{"formula": "clean (110) surface of tungsten", "case": "MoCl5 adsorbed on a full inhibitor layer of HCOOH (bound by HCOOH → CHO2* + ½ H2; 7.4 per nm²), A = 1.48 nm² per cell", "xc": "r2SCAN+rVV10", "minimum interatomic distance between Mo of the adsorbed molecule and O of the inhibitor layer [Å]": 2.13, "vertical position of the precursor's Mo atom relative to the topmost non-hydrogen atom of the unperturbed layer, positive above [Å]": 1.8, "adsorbate net charge from Bader analysis [e]": -0.59}